DFT results

compound  symmetry  method  electronic mean free path ℓ (300 K, phonon scattering only) [nm]  intrinsic (phonon-limited) resistivity ρ at 300 K [μΩ cm]
Fe5Ge  P-3m1, #164  phonons alone in PBEsol, with the spins held in order, at 300 K  7.7  25.52
Fe3Ir  Fm-3m, #225  phonons alone in PBEsol, with the spins held in order, at 300 K  8.2  18.13